crystal  space group  system  lab value  theory  result
Ru1 W1  P$\bar{6}$m2  -  -  SevenNet-0 (machine-learned potential)  softest optical mode frequency at q = 0 (negative if unstable) 67.79 cm⁻¹
Al1 N2 Y1  P3m1  -  -  PET-OMat-S (machine-learned potential)  softest optical mode frequency at q = 0 (negative if unstable) 62.71 cm⁻¹
Ge1 Pb1  P$\bar{3}$m1  -  -  PET-MAD-S 1.6 (machine-learned potential)  softest optical mode frequency at q = 0 (negative if unstable) 28.97 cm⁻¹
4H-SiC  P63mc  +3.6% biaxial strain in the (0001) plane  unstrained SiC (4H, P63mc): electronic permittivity = 6.78 (along c)  DFT (PBE)  softest optical mode frequency at q = 0 (negative if unstable) 189.9 cm⁻¹; direction-averaged optical dielectric constant 7.311
Ge1 O8 Ti3  P312  -4.5% [0001] uniaxial strain  -  DFT (PBEsol)  softest optical mode frequency at q = 0 (negative if unstable) -71.88 cm⁻¹
Hg1 S2 Zn1  P3m1  -  -  Stillinger-Weber (force field)  softest optical mode frequency at q = 0 (negative if unstable) 74.45 cm⁻¹
Cd1 Ga4 Se8 Zn1  C2  -  -  PET-OMat-S+D3(BJ) (machine-learned potential)  softest optical mode frequency at q = 0 (negative if unstable) 41.07 cm⁻¹
trigonal tellurium  -  pressurized to 4.5 GPa  -  PET-OMat-S+D3(BJ) (machine-learned potential)  softest optical mode frequency at q = 0 (negative if unstable) 67.35 cm⁻¹
Ni2Fe3  Immm  -  -  MEAM (force field)  softest optical mode frequency at q = 0 (negative if unstable) -48.62 cm⁻¹
antifluorite lithium oxide  -  (110)-plane biaxial strain: +2.4%  -  DFT (PBEsol)  softest optical mode frequency at q = 0 (negative if unstable) 391.8 cm⁻¹
In1 N2 Sc1  P4/mmm  pressurized to 4.5 GPa  -  SevenNet-0 (machine-learned potential)  softest optical mode frequency at q = 0 (negative if unstable) 153.2 cm⁻¹
1T-tantalum diselenide  -  (0001)-plane biaxial strain: -2%  -  r²SCAN+rVV10  softest optical mode frequency at q = 0 (negative if unstable) 153.6 cm⁻¹